Computed values

Q: What does HSE06 give for tetragonal Zr2O3S (space group P4/nmm)?
A: The calculated minimum direct energy gap is 2.75 eV and the calculated SOC-corrected band gap is 2.68 eV.

Q: What does r2SCAN give for a (0001)-oriented trigonal LiLuAl4C4 surface (space group P-3m1)?
A: The surface energy is 0.61 J m⁻².

Task: estimate the r2SCAN+rVV10 result for rhombohedral CaIr3PtSn3Sb9 (space group R3).
Answer: magnetic moment per atom 0.00 μ_B/atom

Task: estimate the r2SCAN+rVV10 result for Rb2BrCl5 (space group Pmn21).
Answer: ρ 3.01 g/cc, E_compound − E_competing phases -7 meV atom⁻¹ and E_coh per atom 2.51 eV per atom